Simulation summary

hexagonal-diamond Ge, +0.8% biaxial strain in the (0001) plane
functional: HSE06 hybrid DFT
computed direct band gap: 0.166 eV

Ba4SrTe5 (R-3m)
functional: HSE06 hybrid DFT
computed direct band gap: 2.824 eV

SrYScTe4 (P2/m), +2.4% biaxial strain in the (001) plane
functional: DD-RSH-CAM
computed direct band gap: 1.668 eV

Bi2S2Se (R-3m), +0.8% uniaxial strain along [1-100]
functional: CAM-B3LYP
computed direct band gap: 4.181 eV